We ran PET-MAD-S 1.6 (machine-learned potential) on ordered ZnSe0.75Te0.25 (Cm, #8) and found that its shear modulus (Hill average) is 27.24 GPa, its Young's modulus (Hill average) is 70.33 GPa, its Poisson's ratio (Hill average) is 0.291, its longitudinal speed of sound in a polycrystal is 4.147 km/s, its transverse speed of sound in a polycrystal is 2.252 km/s and its elastic Debye temperature is 258.6 K.
We ran r2SCAN on RuTi3CN3 (R3m, #160) and found that its density of states within about 0.2 eV of the Fermi level is 0.474 states/eV per atom.
We ran PBEsol on TiCsFrCl6 (F-43m, #216) and found that its energy of formation is -1.92 eV/atom.
We ran r2SCAN on Co4YbCaGe4 (Cmmm, #65) and found that its mean distance from Ca to its 16 nearest neighbours is 3.147 Å.